| crystal | symmetry | case | functional | result |
|---|---|---|---|---|
| RbLi2Sb | R-3m | - | PBEsol | direction-averaged hole mass m_h (harmonic mean) 0.286 m_0; shear modulus (VRH average) 13.05 GPa; E_VRH 31.37 GPa; stiffness matrix element C11 61.63 GPa; stiffness matrix element C12 9.31 GPa |
| Hf1 Mo1 Ta1 W1 | P4mm, #99 | at the lattice parameters of TaNbWMo | r2SCAN | average nearest-neighbor distance 2.767 Å; mean Hf-site bond distance (CN = 8) 2.829 Å |
| Br8 Ca1 Sr3 | I4/mmm, #139 | ε = +3% along [001], all other strain components zero | r2SCAN | calculated bandgap energy 4.6 eV |
| As2 Ca3 P1 | P-62m, #189 | uniaxial strain ∥ [0001]: -1.5% | PBEsol | density of electronic states g(E) within roughly 0.4 eV on either side of the Fermi level 0.104 states/eV per atom; E(ε) − E(0) 1.579 meV per atom; axial stress under uniaxial loading (tensile positive) -1.374 GPa |